Relaxed structures from a DFT study of W on Si's site at the Si core of the basal 90° Shockley partial in SiC (P63mc)

They can include metastable forms and reference structures, such as a clean host or a free molecule. Learned potentials proposed many of the starting structures, and made any amorphous part.

The defect in the dipole's cell (C448Si447W, charge +2), relaxed in r2SCAN:
896
Lattice="19.5304 -20.1947 -1.4829 17.7455 20.1947 1.5496 0 0 12.3107" pbc="T T T"
C 7.011 -2.979 -0.083
Si 5.334 -2.253 -0.101
C 19.104 -17.969 -0.023
Si 20.907 -17.344 -0.027
C 20.984 -15.451 -0.005
C 15.69 -15.422 -0.001
Si 17.47 -14.796 0.002
Si 22.779 -14.827 -0.001
C 17.499 -12.906 0.019
C 22.815 -12.921 0.024
Si 15.738 -12.272 0.022
Si 21.043 -12.286 0.023
Si 26.389 -12.318 0.046
C 10.428 -10.416 0.026
C 15.735 -10.396 0.037
C 21.052 -10.39 0.04
Si 13.963 -9.775 0.036
Si 19.273 -9.759 0.042
Si 24.619 -9.751 0.048
C 8.648 -7.951 0.006
Si 10.42 -7.354 0.038
C 31.812 -5.317 0.03
Si 6.935 -4.851 -0.032
Si 28.174 -4.598 0.045
C 33.731 -2.81 0.005
C 28.168 -2.564 0.031
Si 31.968 -2.161 -0.002
C 26.399 -10.397 0.051
C 13.941 -7.9 0.052
C 19.25 -7.862 0.059
C 24.615 -7.83 0.06
C 29.973 -7.826 0.052
Si 15.696 -7.257 0.06
Si 21.021 -7.231 0.062
Si 26.398 -7.186 0.062
C 10.412 -5.507 0.062
C 15.644 -5.374 0.083
C 20.969 -5.338 0.079
C 26.382 -5.252 0.072
Si 12.138 -4.817 0.084
Si 17.391 -4.727 0.085
Si 22.736 -4.695 0.084
C 12.084 -2.933 0.13
C 17.278 -2.835 0.106
C 22.623 -2.797 0.108
Si 15.48 -2.218 0.119
Si 20.789 -2.187 0.105
Si 26.192 -2.09 0.101
C 15.255 -0.333 0.146
C 20.579 -0.302 0.124
Si 18.765 0.324 0.119
Si 23.988 0.374 0.133
Si 10.32 -2.407 0.156
C 25.755 -0.24 0.178
Si 13.426 0.279 0.194
C 9.897 -0.574 0.452
C 8.309 -0.558 1.102
Si 7.89 -2.391 1.443
C 2.93 -0.318 1.419
Si 4.761 0.293 1.369
C 4.938 2.184 1.433
Si 6.779 2.767 1.44
Si 18.256 -17.329 1.521
C 23.657 -15.471 1.534
C 18.33 -15.44 1.536
Si 14.837 -14.774 1.542
Si 20.115 -14.81 1.538
Si 7.766 -7.348 1.539
C 7.779 -5.494 1.522
C 4.437 -2.875 1.451
Si 2.715 -2.214 1.456
Si 34.674 -2.189 1.539
C 29.706 -0.29 1.526
C 34.881 -0.291 1.511
Si 36.692 0.334 1.514
Si 31.491 0.394 1.494
C 31.589 2.278 1.531
Si 33.381 2.892 1.536
C 6.82 4.676 1.495
Si 10.43 10.432 1.544
C 15.8 12.31 1.533
C 21.1 12.284 1.535
Si 17.586 12.931 1.53
Si 22.871 12.889 1.536
Si 12.243 12.967 1.53
C 17.644 14.825 1.51
C 22.908 14.764 1.513
Si 14.102 15.48 1.51
Si 19.437 15.452 1.504
C 19.553 17.35 1.475
Si 17.813 17.995 1.478
C 14.854 -12.896 1.557
C 20.151 -12.912 1.558
C 25.488 -12.946 1.577
Si 13.092 -12.265 1.559
Si 18.386 -12.28 1.561
Si 23.713 -12.296 1.568
C 13.087 -10.405 1.571
C 18.388 -10.393 1.577
C 23.725 -10.389 1.582
Si 11.313 -9.803 1.568
Si 16.614 -9.762 1.579
Si 21.942 -9.755 1.582
Si 27.291 -9.754 1.593
C 11.302 -7.945 1.578
C 16.588 -7.874 1.596
C 21.929 -7.85 1.598
C 27.296 -7.82 1.598
Si 13.053 -7.295 1.593
Si 18.351 -7.242 1.6
Si 23.706 -7.213 1.602
Si 29.08 -7.185 1.59
C 13.019 -5.424 1.618
C 18.295 -5.355 1.62
C 23.668 -5.309 1.617
C 29.095 -5.239 1.581
Si 9.542 -4.916 1.602
Si 14.751 -4.751 1.626
Si 20.052 -4.715 1.622
Si 25.445 -4.651 1.623
Si 30.935 -4.682 1.573
C 19.934 -2.821 1.641
C 31.013 -2.777 1.551
Si 18.122 -2.201 1.645
Si 29.221 -2.137 1.58
Si 26.62 0.562 1.63
C 10.51 2.085 1.648
C 15.938 2.202 1.644
C 21.25 2.231 1.631
C 26.416 2.409 1.61
Si 12.303 2.769 1.645
Si 17.697 2.838 1.631
Si 22.98 2.884 1.624
Si 28.136 3.036 1.575
C 12.237 4.672 1.602
C 17.614 4.727 1.605
C 22.921 4.762 1.6
C 28.183 4.865 1.554
Si 8.627 5.285 1.561
Si 14.019 5.331 1.6
Si 19.375 5.367 1.599
Si 24.659 5.436 1.589
Si 29.951 5.461 1.555
C 8.636 7.219 1.555
C 13.992 7.239 1.577
C 19.339 7.259 1.579
C 24.644 7.301 1.575
C 29.954 7.32 1.567
Si 12.204 7.861 1.569
Si 17.557 7.88 1.575
Si 22.866 7.898 1.575
Si 28.179 7.927 1.567
C 12.206 9.778 1.551
C 17.55 9.771 1.557
C 22.857 9.767 1.561
Si 15.776 10.406 1.551
Si 21.088 10.398 1.555
Si 26.396 10.384 1.566
C 9.557 -3.087 1.666
C 14.651 -2.859 1.656
C 25.362 -2.742 1.654
Si 12.867 -2.259 1.678
Si 23.487 -2.159 1.651
C 17.921 -0.316 1.659
C 23.24 -0.276 1.695
Si 16.104 0.309 1.675
Si 21.418 0.342 1.667
C 12.577 -0.377 1.76
Si 10.704 0.186 1.891
Si 7.493 0.207 2.749
C 5.619 -0.36 2.88
Si 6.935 -4.851 3.046
C 7.011 -2.979 2.995
Si 5.334 -2.253 2.977
C 32.269 -0.269 3.036
Si 2.077 0.321 2.967
Si 28.973 0.541 2.956
C 7.685 2.105 2.969
C 2.241 2.213 2.989
Si 4.059 2.826 2.981
Si 5.932 5.331 3.036
C 20.289 14.808 3.048
Si 22.071 15.423 3.043
Si 16.782 15.463 3.046
C 16.895 17.363 3.023
C 19.106 -17.97 3.056
Si 20.907 -17.344 3.051
C 20.985 -15.451 3.073
C 15.689 -15.424 3.076
Si 17.468 -14.797 3.078
Si 22.779 -14.827 3.077
C 17.499 -12.907 3.095
C 22.815 -12.921 3.101
Si 15.738 -12.272 3.098
Si 21.043 -12.285 3.101
Si 26.389 -12.318 3.124
C 10.428 -10.414 3.104
C 15.735 -10.396 3.113
C 21.052 -10.39 3.118
C 26.399 -10.398 3.128
Si 13.963 -9.775 3.114
Si 19.273 -9.759 3.119
Si 24.619 -9.752 3.125
C 8.648 -7.951 3.084
C 13.941 -7.9 3.13
C 19.25 -7.863 3.136
C 24.615 -7.832 3.137
C 29.974 -7.828 3.131
Si 10.419 -7.354 3.116
Si 15.696 -7.257 3.138
Si 21.022 -7.231 3.14
Si 26.398 -7.188 3.14
C 10.412 -5.507 3.14
C 26.386 -5.262 3.15
C 31.817 -5.323 3.115
Si 28.183 -4.609 3.128
C 33.743 -2.816 3.086
C 28.186 -2.639 3.11
Si 31.985 -2.165 3.083
Si 34.067 0.349 3.057
C 34.211 2.239 3.07
C 28.984 2.367 3.076
Si 9.545 2.691 3.139
Si 30.778 2.948 3.078
C 9.528 4.626 3.118
C 14.935 4.71 3.144
C 20.275 4.739 3.141
C 25.547 4.835 3.13
C 30.804 4.809 3.088
Si 11.32 5.295 3.131
Si 16.707 5.354 3.139
Si 22.026 5.386 3.136
Si 27.295 5.477 3.104
C 11.31 7.22 3.11
C 16.671 7.252 3.117
C 21.996 7.269 3.117
C 27.296 7.328 3.104
Si 9.531 7.861 3.095
Si 14.884 7.871 3.113
Si 20.217 7.886 3.114
Si 25.517 7.918 3.111
C 9.537 9.787 3.083
C 14.882 9.772 3.094
C 20.207 9.768 3.097
C 25.511 9.774 3.105
Si 13.105 10.413 3.088
Si 18.437 10.404 3.092
Si 23.736 10.389 3.098
C 13.126 12.328 3.072
C 18.457 12.3 3.072
C 23.739 12.26 3.08
Si 14.922 12.94 3.069
Si 20.235 12.919 3.07
C 14.976 14.84 3.051
C 15.644 -5.375 3.16
C 20.969 -5.339 3.157
Si 12.138 -4.817 3.161
Si 17.39 -4.727 3.162
Si 22.736 -4.695 3.161
C 12.083 -2.933 3.208
C 17.277 -2.835 3.183
C 22.624 -2.799 3.182
Si 10.32 -2.407 3.234
Si 15.479 -2.218 3.196
Si 20.791 -2.189 3.181
Si 26.272 -2.09 3.181
C 15.255 -0.334 3.223
C 20.582 -0.305 3.196
Si 18.768 0.324 3.194
Si 24.101 0.395 3.218
C 13.245 2.171 3.196
C 18.606 2.215 3.172
C 23.873 2.267 3.168
Si 15.017 2.818 3.178
Si 20.353 2.855 3.165
Si 25.562 2.982 3.165
C 26.039 -0.193 3.274
Si 13.426 0.279 3.272
C 9.896 -0.574 3.53
C 8.309 -0.558 4.18
Si 4.761 0.293 4.448
C 4.436 -2.875 4.529
Si 7.89 -2.391 4.52
Si 2.714 -2.214 4.534
C 2.929 -0.318 4.498
C 29.642 -0.212 4.48
C 4.938 2.184 4.511
Si 6.779 2.767 4.518
C 18.007 19.891 4.535
Si 18.252 -17.33 4.597
C 23.657 -15.471 4.612
C 18.328 -15.44 4.613
Si 14.838 -14.77 4.618
Si 20.114 -14.81 4.615
C 14.857 -12.892 4.634
C 20.151 -12.912 4.636
Si 13.093 -12.266 4.636
Si 18.385 -12.28 4.638
Si 23.713 -12.297 4.646
C 13.087 -10.405 4.649
Si 11.313 -9.803 4.646
Si 7.766 -7.348 4.616
C 7.779 -5.494 4.6
C 31.007 -2.767 4.628
Si 34.679 -2.19 4.621
Si 29.22 -2.085 4.618
C 34.89 -0.294 4.597
Si 36.695 0.334 4.596
Si 31.45 0.388 4.559
C 31.588 2.273 4.602
Si 33.372 2.888 4.61
Si 28.154 3.035 4.644
C 6.82 4.676 4.573
C 28.179 4.871 4.628
Si 8.627 5.285 4.639
Si 29.948 5.459 4.634
C 8.636 7.219 4.633
C 29.954 7.321 4.644
Si 12.204 7.861 4.647
Si 28.18 7.929 4.646
C 12.207 9.777 4.629
C 17.55 9.771 4.634
C 22.856 9.768 4.639
Si 10.43 10.431 4.622
Si 15.776 10.406 4.629
Si 21.087 10.399 4.633
Si 26.396 10.384 4.644
C 15.799 12.309 4.611
C 21.099 12.284 4.613
Si 17.585 12.93 4.608
Si 22.871 12.889 4.614
Si 12.245 12.964 4.611
C 17.644 14.824 4.588
C 22.908 14.764 4.591
Si 14.107 15.477 4.59
Si 19.437 15.451 4.582
C 19.554 17.349 4.552
Si 17.814 17.994 4.557
C 25.488 -12.946 4.655
C 18.388 -10.393 4.654
C 23.725 -10.39 4.66
Si 16.614 -9.763 4.656
Si 21.943 -9.755 4.66
Si 27.291 -9.754 4.671
C 11.301 -7.945 4.656
C 16.588 -7.875 4.674
C 21.929 -7.849 4.676
C 27.296 -7.822 4.676
Si 13.053 -7.295 4.671
Si 18.351 -7.242 4.678
Si 23.707 -7.212 4.679
Si 29.081 -7.185 4.671
C 13.019 -5.424 4.696
C 18.295 -5.355 4.697
C 23.669 -5.308 4.693
C 29.097 -5.247 4.664
Si 9.542 -4.916 4.68
Si 14.751 -4.751 4.704
Si 20.052 -4.715 4.699
Si 30.93 -4.675 4.652
Si 25.447 -4.648 4.693
C 9.557 -3.087 4.744
C 14.651 -2.859 4.733
C 19.934 -2.822 4.716
C 25.368 -2.735 4.71
Si 18.123 -2.202 4.721
Si 23.497 -2.161 4.716
C 17.921 -0.317 4.733
C 23.272 -0.276 4.739
Si 21.433 0.342 4.723
C 10.51 2.085 4.725
C 15.938 2.202 4.721
C 21.253 2.23 4.705
C 26.428 2.396 4.708
Si 12.303 2.769 4.722
Si 17.698 2.838 4.707
Si 22.982 2.882 4.706
C 12.237 4.672 4.68
C 17.614 4.727 4.681
C 22.922 4.762 4.677
Si 14.019 5.331 4.677
Si 19.376 5.367 4.676
Si 24.658 5.439 4.669
C 13.992 7.239 4.654
C 19.339 7.259 4.656
C 24.643 7.304 4.653
Si 17.557 7.88 4.653
Si 22.866 7.899 4.653
Si 12.866 -2.259 4.756
C 12.577 -0.377 4.838
Si 16.104 0.309 4.751
Si 26.655 0.562 4.947
Si 10.704 0.186 4.969
Si 7.493 0.207 5.827
Si 28.829 0.563 5.948
C 5.619 -0.36 5.958
Si 2.076 0.321 6.048
C 7.685 2.105 6.047
C 19.101 -17.969 6.134
Si 20.905 -17.344 6.129
Si 6.935 -4.851 6.124
C 7.011 -2.979 6.072
Si 5.334 -2.253 6.055
C 32.245 -0.268 6.103
Si 34.048 0.35 6.128
C 2.241 2.213 6.068
C 34.206 2.239 6.145
C 29.016 2.405 6.142
Si 4.058 2.826 6.059
Si 30.774 2.955 6.148
Si 5.932 5.331 6.113
Si 14.922 12.94 6.148
Si 20.234 12.919 6.148
C 14.977 14.839 6.132
C 20.289 14.808 6.126
Si 22.071 15.423 6.121
Si 16.783 15.462 6.125
C 16.898 17.361 6.103
C 20.983 -15.451 6.15
C 15.689 -15.424 6.152
Si 17.467 -14.798 6.155
Si 22.778 -14.827 6.155
C 17.499 -12.907 6.173
C 22.814 -12.921 6.179
Si 15.739 -12.271 6.175
Si 21.043 -12.286 6.178
Si 26.389 -12.318 6.201
C 10.428 -10.416 6.183
C 15.736 -10.396 6.192
C 21.052 -10.39 6.195
C 26.399 -10.398 6.206
Si 13.963 -9.776 6.192
Si 19.273 -9.759 6.197
Si 24.619 -9.751 6.203
C 8.648 -7.951 6.161
C 13.941 -7.9 6.208
C 19.25 -7.863 6.214
C 24.615 -7.831 6.215
C 29.974 -7.829 6.211
Si 10.42 -7.354 6.194
Si 15.696 -7.257 6.215
Si 21.021 -7.231 6.217
Si 26.397 -7.185 6.216
C 10.412 -5.507 6.218
C 15.644 -5.375 6.238
C 20.969 -5.338 6.233
C 26.382 -5.257 6.225
C 31.814 -5.319 6.193
Si 12.138 -4.817 6.239
Si 17.391 -4.727 6.24
Si 22.736 -4.695 6.235
Si 28.177 -4.59 6.197
C 33.738 -2.814 6.163
C 28.17 -2.607 6.17
Si 31.976 -2.16 6.157
C 18.605 2.215 6.248
C 23.863 2.261 6.249
Si 9.545 2.691 6.217
Si 20.352 2.853 6.241
Si 25.556 2.982 6.24
C 9.528 4.626 6.196
C 14.935 4.71 6.222
C 20.275 4.738 6.218
C 25.543 4.836 6.208
C 30.814 4.82 6.163
Si 11.32 5.295 6.209
Si 16.707 5.354 6.216
Si 22.025 5.386 6.213
Si 27.294 5.476 6.177
C 11.31 7.22 6.188
C 16.671 7.252 6.195
C 21.996 7.269 6.194
C 27.294 7.33 6.182
Si 9.531 7.861 6.172
Si 14.884 7.871 6.19
Si 20.217 7.886 6.192
Si 25.517 7.919 6.19
C 9.537 9.787 6.161
C 14.882 9.772 6.172
C 20.207 9.768 6.175
C 25.51 9.775 6.183
Si 13.106 10.412 6.166
Si 18.437 10.404 6.17
Si 23.736 10.389 6.175
C 13.127 12.326 6.152
C 18.457 12.3 6.15
C 23.739 12.26 6.158
C 12.084 -2.933 6.286
C 17.277 -2.835 6.259
C 22.626 -2.797 6.25
Si 10.32 -2.407 6.311
Si 15.479 -2.218 6.273
Si 20.792 -2.188 6.253
Si 26.222 -2.083 6.264
C 15.255 -0.334 6.299
C 20.589 -0.303 6.26
Si 13.426 0.279 6.349
Si 18.77 0.324 6.264
Si 24.042 0.371 6.314
C 13.245 2.171 6.273
Si 15.017 2.818 6.255
C 25.833 -0.227 6.401
C 9.897 -0.574 6.608
C 8.31 -0.558 7.257
C 29.623 -0.2 7.49
Si 4.761 0.293 7.525
C 4.437 -2.875 7.606
Si 7.89 -2.391 7.598
Si 2.715 -2.214 7.612
C 2.931 -0.318 7.576
Si 31.408 0.39 7.617
C 4.938 2.184 7.589
Si 6.779 2.767 7.596
C 19.554 17.349 7.632
Si 17.813 17.994 7.637
C 18.004 19.891 7.618
Si 18.249 -17.33 7.675
C 23.657 -15.471 7.69
C 18.327 -15.441 7.691
Si 14.837 -14.771 7.692
Si 20.114 -14.81 7.693
C 14.856 -12.893 7.711
C 20.151 -12.913 7.713
C 25.488 -12.946 7.733
Si 13.093 -12.267 7.712
Si 18.385 -12.28 7.715
Si 23.713 -12.297 7.723
C 13.087 -10.406 7.727
C 18.388 -10.393 7.732
C 23.725 -10.39 7.738
Si 11.313 -9.803 7.724
Si 16.614 -9.762 7.734
Si 21.942 -9.756 7.738
Si 27.291 -9.752 7.748
C 11.302 -7.945 7.734
Si 7.766 -7.348 7.694
Si 13.053 -7.295 7.749
Si 29.079 -7.18 7.746
C 7.779 -5.494 7.677
C 29.091 -5.238 7.737
Si 30.924 -4.667 7.727
C 30.994 -2.76 7.703
Si 34.669 -2.188 7.698
Si 29.207 -2.061 7.669
C 34.866 -0.291 7.677
Si 36.683 0.335 7.675
C 31.588 2.275 7.675
Si 33.366 2.887 7.684
Si 28.158 3.034 7.684
C 6.82 4.676 7.651
C 28.178 4.872 7.705
Si 8.627 5.285 7.717
Si 24.656 5.439 7.744
Si 29.949 5.459 7.704
C 8.636 7.219 7.711
C 13.992 7.239 7.732
C 19.339 7.259 7.733
C 24.642 7.303 7.732
C 29.954 7.321 7.721
Si 12.204 7.861 7.725
Si 17.557 7.88 7.731
Si 22.865 7.899 7.731
Si 28.18 7.926 7.724
C 12.207 9.777 7.707
C 17.55 9.771 7.712
C 22.856 9.768 7.716
Si 10.43 10.432 7.701
Si 15.776 10.406 7.708
Si 21.087 10.399 7.711
Si 26.396 10.384 7.722
C 15.8 12.31 7.69
C 21.099 12.284 7.691
Si 17.585 12.931 7.687
Si 22.871 12.889 7.691
Si 12.244 12.967 7.689
C 17.644 14.825 7.668
C 22.908 14.764 7.669
Si 14.103 15.479 7.668
Si 19.437 15.452 7.661
C 16.588 -7.874 7.751
C 21.927 -7.851 7.753
C 27.295 -7.82 7.753
Si 18.351 -7.242 7.755
Si 23.704 -7.214 7.756
C 13.019 -5.424 7.774
C 18.295 -5.354 7.774
C 23.663 -5.312 7.77
Si 9.542 -4.916 7.758
Si 14.752 -4.751 7.781
Si 20.052 -4.714 7.776
Si 25.439 -4.655 7.771
C 9.558 -3.087 7.822
C 14.652 -2.859 7.811
C 19.936 -2.82 7.791
C 25.345 -2.753 7.793
Si 12.867 -2.259 7.834
Si 18.123 -2.201 7.797
Si 23.476 -2.161 7.796
C 17.922 -0.316 7.806
C 23.204 -0.281 7.83
Si 16.104 0.31 7.827
Si 21.405 0.34 7.808
C 10.51 2.085 7.803
C 15.937 2.202 7.798
C 21.242 2.23 7.784
C 26.424 2.392 7.774
Si 12.303 2.768 7.8
Si 17.697 2.838 7.784
Si 22.973 2.882 7.78
C 12.237 4.672 7.757
C 17.614 4.726 7.759
C 22.918 4.763 7.755
Si 14.02 5.33 7.755
Si 19.375 5.367 7.753
C 12.578 -0.377 7.915
Si 10.705 0.186 8.046
Si 26.589 0.544 7.978
Si 7.494 0.207 8.905
Si 28.784 0.549 8.937
C 5.62 -0.36 9.035
Si 5.334 -2.253 9.133
Si 2.075 0.321 9.123
C 7.685 2.105 9.125
C 2.24 2.213 9.145
Si 4.058 2.826 9.136
C 19.101 -17.969 9.211
Si 20.905 -17.344 9.206
C 20.983 -15.451 9.228
C 15.69 -15.42 9.231
Si 17.469 -14.795 9.233
Si 22.778 -14.827 9.232
C 8.648 -7.951 9.239
Si 6.935 -4.851 9.202
C 7.011 -2.979 9.15
C 33.724 -2.806 9.241
C 28.151 -2.605 9.238
Si 31.957 -2.152 9.232
C 32.191 -0.255 9.192
Si 34.025 0.355 9.212
C 34.2 2.241 9.223
C 29.007 2.384 9.197
Si 30.767 2.952 9.21
C 30.811 4.816 9.239
Si 5.931 5.331 9.191
C 9.536 9.788 9.239
C 14.882 9.772 9.249
Si 13.105 10.413 9.244
Si 18.437 10.404 9.248
C 13.126 12.329 9.23
C 18.457 12.3 9.228
C 23.739 12.259 9.235
Si 14.921 12.942 9.226
Si 20.235 12.919 9.226
C 14.975 14.842 9.21
C 20.289 14.808 9.204
Si 22.071 15.423 9.199
Si 16.78 15.464 9.203
C 16.892 17.365 9.181
C 17.5 -12.906 9.251
C 22.814 -12.921 9.257
Si 15.739 -12.271 9.252
Si 21.043 -12.286 9.256
Si 26.389 -12.317 9.279
C 10.428 -10.417 9.26
C 15.736 -10.395 9.269
C 21.052 -10.391 9.273
C 26.398 -10.397 9.284
Si 13.963 -9.775 9.269
Si 19.272 -9.759 9.275
Si 24.618 -9.751 9.28
C 13.941 -7.9 9.285
C 19.25 -7.863 9.292
C 24.614 -7.832 9.293
C 29.972 -7.824 9.287
Si 10.42 -7.354 9.272
Si 15.696 -7.257 9.293
Si 21.02 -7.232 9.295
Si 26.396 -7.187 9.293
C 10.412 -5.507 9.295
C 15.645 -5.374 9.315
C 20.967 -5.339 9.312
C 26.379 -5.26 9.303
C 31.809 -5.314 9.27
Si 12.139 -4.817 9.317
Si 17.391 -4.726 9.317
Si 22.733 -4.697 9.314
Si 28.169 -4.592 9.268
C 17.279 -2.834 9.338
C 22.616 -2.801 9.333
Si 20.785 -2.187 9.333
Si 26.202 -2.09 9.332
C 20.564 -0.304 9.344
Si 18.76 0.324 9.345
C 18.6 2.216 9.327
C 23.854 2.261 9.323
Si 9.545 2.691 9.294
Si 15.018 2.818 9.333
Si 20.346 2.855 9.319
Si 25.549 2.976 9.301
C 9.528 4.626 9.274
C 14.935 4.71 9.3
C 20.273 4.739 9.296
C 25.543 4.832 9.285
Si 11.32 5.295 9.287
Si 16.707 5.354 9.294
Si 22.023 5.387 9.29
Si 27.296 5.468 9.251
C 11.31 7.22 9.265
C 16.671 7.252 9.272
C 21.995 7.269 9.272
C 27.296 7.322 9.263
Si 9.531 7.862 9.25
Si 14.884 7.871 9.268
Si 20.216 7.886 9.27
Si 25.517 7.917 9.268
C 20.207 9.768 9.252
C 25.512 9.773 9.261
Si 23.736 10.388 9.253
C 12.084 -2.933 9.363
Si 10.32 -2.407 9.389
Si 15.481 -2.218 9.351
C 15.257 -0.333 9.377
C 25.792 -0.233 9.45
Si 13.427 0.279 9.427
Si 24.003 0.37 9.38
C 13.245 2.171 9.351
C 9.897 -0.574 9.685
C 8.31 -0.558 10.335
C 29.5 -0.188 10.549
Si 4.761 0.293 10.602
C 4.437 -2.875 10.684
Si 7.891 -2.391 10.676
Si 2.715 -2.214 10.689
Si 29.174 -2.095 10.743
C 2.93 -0.318 10.652
C 34.872 -0.291 10.745
Si 36.686 0.335 10.747
Si 31.399 0.424 10.729
C 4.938 2.184 10.666
Si 6.779 2.767 10.673
Si 28.146 3.007 10.724
C 6.82 4.676 10.728
C 17.644 14.825 10.744
C 22.909 14.764 10.746
Si 14.098 15.484 10.745
Si 19.437 15.452 10.738
C 19.553 17.35 10.708
Si 17.812 17.995 10.713
C 18.004 19.892 10.691
Si 18.252 -17.329 10.752
C 23.657 -15.471 10.767
C 18.328 -15.44 10.769
Si 14.845 -14.765 10.773
Si 20.114 -14.81 10.771
C 14.857 -12.891 10.789
C 20.151 -12.912 10.791
C 25.488 -12.946 10.81
Si 13.092 -12.267 10.79
Si 18.385 -12.279 10.793
Si 23.713 -12.296 10.801
C 13.087 -10.406 10.804
C 18.388 -10.393 10.81
C 23.725 -10.389 10.816
Si 11.313 -9.803 10.801
Si 16.614 -9.762 10.812
Si 21.942 -9.756 10.815
Si 27.291 -9.753 10.826
C 11.302 -7.945 10.811
C 16.588 -7.875 10.829
C 21.927 -7.851 10.831
C 27.294 -7.819 10.831
Si 7.766 -7.348 10.772
Si 13.053 -7.295 10.826
Si 18.351 -7.242 10.833
Si 23.704 -7.214 10.834
Si 29.077 -7.18 10.824
C 7.779 -5.494 10.755
C 23.663 -5.312 10.85
C 29.087 -5.229 10.815
Si 9.542 -4.916 10.835
Si 25.438 -4.656 10.848
Si 30.92 -4.664 10.804
C 30.978 -2.744 10.781
Si 34.669 -2.187 10.771
C 31.581 2.294 10.757
C 26.424 2.378 10.841
Si 33.373 2.895 10.761
C 12.237 4.672 10.835
C 17.614 4.726 10.838
C 22.917 4.763 10.832
C 28.183 4.848 10.787
Si 8.627 5.285 10.794
Si 14.02 5.331 10.833
Si 19.375 5.367 10.832
Si 24.655 5.439 10.819
Si 29.951 5.454 10.779
C 8.636 7.219 10.788
C 13.992 7.239 10.81
C 19.339 7.259 10.812
C 24.642 7.302 10.808
C 29.953 7.316 10.799
Si 12.204 7.861 10.802
Si 17.557 7.88 10.808
Si 22.865 7.899 10.808
Si 28.18 7.925 10.801
C 12.206 9.778 10.785
C 17.55 9.771 10.79
C 22.856 9.767 10.794
Si 10.429 10.433 10.778
Si 15.776 10.406 10.785
Si 21.087 10.399 10.788
Si 26.396 10.383 10.799
C 15.8 12.31 10.767
C 21.1 12.284 10.768
Si 17.586 12.931 10.764
Si 22.872 12.888 10.769
Si 12.242 12.97 10.766
C 13.019 -5.424 10.851
C 18.295 -5.354 10.853
Si 14.752 -4.751 10.859
Si 20.052 -4.714 10.855
C 9.558 -3.087 10.899
C 14.652 -2.859 10.889
C 19.935 -2.819 10.874
C 25.343 -2.754 10.872
Si 12.867 -2.259 10.911
Si 18.123 -2.201 10.878
Si 23.469 -2.16 10.875
C 17.921 -0.315 10.891
C 23.183 -0.282 10.904
Si 16.104 0.31 10.908
Si 21.392 0.339 10.885
C 10.51 2.085 10.881
C 15.937 2.202 10.877
C 21.24 2.23 10.861
Si 12.303 2.768 10.878
Si 17.696 2.838 10.864
Si 22.97 2.884 10.854
C 12.578 -0.377 10.993
Si 26.538 0.507 10.995
Si 10.705 0.186 11.124
Si 7.494 0.207 11.982
C 5.62 -0.36 12.113
Si 2.076 0.321 12.2
C 7.685 2.105 12.202
C 2.241 2.213 12.222
Si 4.058 2.826 12.214
C 32.228 -0.264 12.253
Si 34.048 0.352 12.28
W 28.797 0.507 12.254
C 34.202 2.241 12.3
C 29.024 2.422 12.307
Si 30.817 2.976 12.306
C 30.815 4.825 12.323
Si 5.931 5.331 12.269
Si 27.296 5.466 12.329
C 11.31 7.22 12.343
C 27.296 7.32 12.338
Si 9.531 7.862 12.327
Si 14.884 7.871 12.346
Si 20.217 7.886 12.348
Si 25.518 7.916 12.344
C 9.536 9.788 12.316
C 14.882 9.772 12.327
C 20.207 9.768 12.33
C 25.512 9.772 12.339
Si 13.105 10.413 12.321
Si 18.437 10.404 12.325
Si 23.737 10.388 12.331
C 13.127 12.328 12.305
C 18.458 12.3 12.306
C 23.74 12.259 12.313
Si 14.921 12.942 12.302
Si 20.235 12.919 12.303
C 14.975 14.843 12.285
C 20.289 14.808 12.281
Si 22.071 15.423 12.276
Si 16.781 15.464 12.279
C 16.891 17.364 12.257
C 13.245 2.171 12.429
C 18.603 2.216 12.407
C 23.856 2.262 12.395
Si 9.545 2.691 12.372
Si 15.017 2.818 12.411
Si 20.35 2.854 12.399
Si 25.551 2.98 12.377
C 9.528 4.626 12.351
C 14.935 4.71 12.378
C 20.274 4.738 12.375
C 25.543 4.832 12.356
Si 11.32 5.295 12.364
Si 16.707 5.354 12.372
Si 22.025 5.386 12.369
C 16.671 7.252 12.35
C 21.995 7.269 12.35
C 18.005 19.892 13.766
